Simulation summary

crystal	space group	method	atomic volume [Å³/atom]
Zn₂₄V₁₅O₆₀(AsO₄)	#8	r²SCAN	11.1